Calculated properties

α-cristobalite SiO₂(101) surface with 4.9 single silanol groups per nm², band of the antisymmetric deformation of CH3 bonded to N (12 modes per cell) at the reacting site after the step Al-O-H* + Hf(NMe2)4 → Al-O-Hf(NMe2)3* + HNMe2 (earlier: AlMe3 monomer binds at O-H and loses Me as CH4, then H2O replaces the grafted group's Me with OH, releasing CH4 (twice)), supercell cross-section 1.6 nm²
functional: r2SCAN+rVV10
remark: such values missed their lab check in r2SCAN+rVV10; the product may have lower forms
harmonic vibrational frequency (intensity-weighted average): 1476 cm-1
harmonic wavenumber ν̃ of the deuterated analogue (D instead of H): 1061 cm-1